Zn-V codoped zincblende AlN with 8.33% and 4.17% of the cations replaced, respectively, zero pressure, one Al42Zn4V2N48 SQS
functional: GGA-PBEsol
remark: not checked against measurements
energy relative to the wurtzite phase: 73.7 meV per formula unit